Crystal & Case & Theory & Remark & Result \\
\hline
SiO$_{2}$(101) (α-cristobalite) with OCH$_{3}$ at 4.9 per nm² & one impact of a neutral 25 eV Ar atom, incident along the normal, on a line that passes 2.00 Å from H 1.9 Å above the top and 1.51 Å from H 0.6 Å above the top, slab at 0 K & r2SCAN molecular dynamics & the total energy wasn't well conserved; one trajectory, not a mean & max. recoil KE of any Si slab atom 0.61 eV; max. recoil KE of any O slab atom 2.23 eV; max. recoil KE of any C slab atom 0.57 eV; max. recoil KE of any H slab atom 0.65 eV \\
restructured variant of non-crystalline Si$_{3}$N$_{4}$ carrying both NH and F & one impact of a neutral 25 eV H atom, θ$_{i}$ = 0°, b = 1.77 Å from H at +0.7 Å and 1.30 Å from N at 0 Å relative to the top, T$_{slab}$ = 0 K & r2SCAN molecular dynamics & the total energy wasn't well conserved; one trajectory, not a mean; a learned potential made the glass & max. recoil KE of any Si slab atom 1.20 eV; max. recoil KE of any N slab atom 1.15 eV; max. recoil KE of any F slab atom 0.05 eV; max. recoil KE of any H slab atom 0.17 eV \\